- H-terminated Si0.5Ge0.5(100)(2×1) (one H per dimer atom) vs. amorphous HfO2 with 6.7 OH/nm², initial uptake of MoO2Cl2 with no inhibitor, p_precursor = 10 Pa: transition-state theory on optB88-vdW//r2SCAN+rVV10 (no better than guessing on published processes) (remark: r2SCAN+rVV10 missed its lab check on sticking probabilities; first steps on ideal surfaces, not a film's selectivity; one patch of a glass that a learned potential made; the limits are for a further step that takes 1 s or no time; this approach missed its lab check on selectivity) lower limit of log10 of the uptake rate on H-terminated SiGe over that on HfO2 (250 °C) -8.6, lower limit of log10 of the uptake rate on H-terminated SiGe over that on HfO2 (400 °C) -8.5, lower limit of log10 of the uptake rate on H-terminated SiGe over that on HfO2 (550 °C) -7.5, upper limit of log10 of the uptake rate on H-terminated SiGe over that on HfO2 (250 °C) -6.2, upper limit of log10 of the uptake rate on H-terminated SiGe over that on HfO2 (400 °C) -5.8, upper limit of log10 of the uptake rate on H-terminated SiGe over that on HfO2 (550 °C) -5.4